PBE0-D3(BJ)//ωB97X-D3(BJ) gives the gas-phase dissociative electron attachment e⁻ + Mo(PhEt) → Mo⁻ + PhEt (PhEt: ethylbenzene) (remark: not checked against measurements) a thermochemical threshold at 0 K of 0.64 eV.

HSE06 (relaxed in HSE06) gives interstitial H in amorphous In-Zn oxide (In:Zn = 1:3) (153-atom sample no. 1, Fermi level at the conduction band minimum, against ½H2) (remark: a learned potential made the glass; the activation energy is too high, to judge by measurements) a combined formation (lowest) and long-range migration energy, E_f + Eb, in the +1 charge state of 0.05 eV.